DFT results

| Crystal | Space group | Case | Functional | Remark | Result |
|---|---|---|---|---|---|
| t-zirconium dioxide | - | F incorporated on the O sublattice (FO), best-case growth conditions for incorporation, μ_F = -4.95 eV and μ_O = -5.34 eV with the elemental standard states as zero | r²SCAN with HSE06 band edges | not checked against measurements | energy of formation for net charge +1 with the electron chemical potential at the VBM -4.51 eV; energy of formation for net charge -1 with the electron chemical potential at the VBM 6.21 eV; midgap formation energy -1.65 eV |
| rutile titanium dioxide | P42/mnm | interstitial Ni (Ni_{i}), under the most favourable growth conditions for the dopant, Δμ_Ni = 0 eV relative to the elemental phase | r²SCAN with HSE06 band edges | a lower state may be missing; not checked against measurements | energy of formation for net charge +4 with the electron chemical potential at the VBM -6.58 eV; energy of formation for net charge +3 with the electron chemical potential at the VBM -5.55 eV; energy of formation for net charge +2 with the electron chemical potential at the VBM -3.94 eV; energy of formation for net charge 0 with the electron chemical potential at the VBM 2.15 eV; midgap formation energy -0.57 eV |
| CuAu-ordered GaAlAs2 | P-4m2 | Mg on Al's site, an ordered alloy, in the growth that favours it most, with chemical potentials relative to the elements of -1.28 eV for Mg and -1.19 eV for Al | r²SCAN with HSE06 band edges + a hydrogenic model with r²SCAN's band mass | not checked against measurements | energy of formation for net charge 0 with the electron chemical potential at the VBM 1.27 eV |
| diamond-cubic Ge | Fd-3m | interstitial As, in the growth that favours it most, with chemical potentials relative to the elements of -0.12 eV for As | r²SCAN with HSE06 band edges | an unsure finite-size correction; a lower state may be missing; not checked against measurements | energy of formation for net charge +1 with the electron chemical potential at the VBM 3.63 eV; energy of formation for net charge 0 with the electron chemical potential at the VBM 4.00 eV; energy of formation for net charge -1 with the electron chemical potential at the VBM 4.38 eV; midgap formation energy 4.00 eV |
| monoclinic As2Se3 | P21/c | interstitial Mg, with the pure elements as reservoirs | hybrid DFT (HSE06) | not converged with the cell's size; a lower state may be missing; not checked against measurements | energy of formation for net charge 0 with the electron chemical potential at the VBM -0.21 eV |
| bixbyite indium(III) oxide | - | Ag incorporated on the In sublattice (AgIn), 24d Wyckoff site, 6 O neighbors at an average of 2.19 Å, most favourable growth conditions, Δμ_Ag = 0 eV and Δμ_In = -2.98 eV relative to the elemental phases | r²SCAN with HSE06 band edges | not checked against measurements | energy of formation for net charge +2 with the electron chemical potential at the VBM 0.45 eV; energy of formation for net charge +1 with the electron chemical potential at the VBM 0.91 eV; energy of formation for net charge 0 with the electron chemical potential at the VBM 2.08 eV; energy of formation for net charge -1 with the electron chemical potential at the VBM 4.30 eV; energy of formation for net charge -2 with the electron chemical potential at the VBM 7.67 eV; midgap formation energy 2.08 eV |
| 2H-tungsten diselenide | - | interstitial Ti (Ti_{i}), under the most favourable growth conditions for the dopant, Δμ_Ti = -2.1 eV relative to the elemental phase | r²SCAN+rVV10 with HSE06 band edges | a lower state may be missing; not checked against measurements | energy of formation for net charge +3 with the electron chemical potential at the VBM 2.68 eV; energy of formation for net charge +2 with the electron chemical potential at the VBM 2.38 eV; energy of formation for net charge +1 with the electron chemical potential at the VBM 3.29 eV; energy of formation for net charge 0 with the electron chemical potential at the VBM 4.78 eV; midgap formation energy 3.88 eV |
| tetragonal rutile tin dioxide | - | Be incorporated on the Sn sublattice (BeSn), best-case growth conditions for incorporation, μ_Be = -4.85 eV and μ_Sn = -3.41 eV with the elemental standard states as zero | r²SCAN with HSE06 band edges | not checked against measurements | energy of formation for net charge +2 with the electron chemical potential at the VBM 3.36 eV; energy of formation for net charge +1 with the electron chemical potential at the VBM 4.18 eV; energy of formation for net charge -2 with the electron chemical potential at the VBM 8.68 eV |
| 3C-silicon carbide | - | Gd incorporated on the C sublattice (GdC), best-case growth conditions for incorporation, μ_Gd = -1.19 eV and μ_C = 0 eV with the elemental standard states as zero | r²SCAN with HSE06 band edges | not converged with the cell's size; an unsure finite-size correction; the guest's 4f shell is frozen; not checked against measurements | energy of formation for net charge +4 with the electron chemical potential at the VBM 6.66 eV; energy of formation for net charge +3 with the electron chemical potential at the VBM 7.01 eV |
| α-AlF3 | R-3c | interstitial Co, in the growth that favours it most, with chemical potentials relative to the elements of 0 eV for Co | r²SCAN with HSE06 band edges | a lower state may be missing; not checked against measurements | energy of formation for net charge +1 with the electron chemical potential at the VBM -2.27 eV; energy of formation for net charge 0 with the electron chemical potential at the VBM 6.84 eV; energy of formation for net charge -1 with the electron chemical potential at the VBM 15.41 eV; energy of formation for net charge -2 with the electron chemical potential at the VBM 25.61 eV; midgap formation energy 2.99 eV |
| GaAs (gallium arsenide) | - | H incorporated on the As sublattice (HAs), best-case growth conditions for incorporation, μ_H = -0.71 eV and μ_As = -0.9 eV with the elemental standard states as zero | r²SCAN with HSE06 band edges | an unsure finite-size correction; not checked against measurements | energy of formation for net charge -4 with the electron chemical potential at the VBM 8.74 eV |
| beta-silicon nitride | - | Cr incorporated on the Si sublattice (CrSi), best-case growth conditions for incorporation, μ_Cr = -0.72 eV and μ_Si = -1.6 eV with the elemental standard states as zero | r²SCAN with HSE06 band edges | not checked against measurements | energy of formation for net charge +2 with the electron chemical potential at the VBM 1.03 eV; energy of formation for net charge +1 with the electron chemical potential at the VBM 0.91 eV; energy of formation for net charge 0 with the electron chemical potential at the VBM 1.96 eV; energy of formation for net charge -1 with the electron chemical potential at the VBM 4.94 eV; energy of formation for net charge -2 with the electron chemical potential at the VBM 9.41 eV; midgap formation energy 1.96 eV |
| ferroelectric orthorhombic hafnia | - | Re incorporated on the Hf sublattice (ReHf), best-case growth conditions for incorporation, μ_Re = 0 eV and μ_Hf = -6.41 eV with the elemental standard states as zero | r²SCAN with HSE06 band edges | not checked against measurements | energy of formation for net charge -3 with the electron chemical potential at the VBM 15.34 eV; midgap formation energy 1.64 eV |
| InSb (indium antimonide) | - | interstitial Ti (Ti_{i}), under the most favourable growth conditions for the dopant, Δμ_Ti = -0.82 eV relative to the elemental phase | r²SCAN+rVV10 with HSE06 band edges | an unsure finite-size correction; a lower state may be missing; the defect may not keep this charge in a larger cell; not checked against measurements | energy of formation for net charge +4 with the electron chemical potential at the VBM 1.90 eV |
| ordered Hf0.5Zr0.5O2 | Cmmm | interstitial As (As_{i}), under the most favourable growth conditions for the dopant, Δμ_As = 0 eV relative to the elemental phase | r²SCAN with HSE06 band edges | a lower state may be missing; not checked against measurements | energy of formation for net charge +2 with the electron chemical potential at the VBM -0.63 eV; energy of formation for net charge +1 with the electron chemical potential at the VBM 2.49 eV; energy of formation for net charge 0 with the electron chemical potential at the VBM 6.32 eV; energy of formation for net charge -1 with the electron chemical potential at the VBM 9.28 eV; energy of formation for net charge -2 with the electron chemical potential at the VBM 13.72 eV; energy of formation for net charge -3 with the electron chemical potential at the VBM 16.67 eV |
| B-Nb2O5 | C2/c | interstitial P, with the pure elements as reservoirs | hybrid DFT (HSE06) | a lower state may be missing; not checked against measurements | energy of formation for net charge +4 with the electron chemical potential at the VBM -11.68 eV; energy of formation for net charge +2 with the electron chemical potential at the VBM -4.21 eV |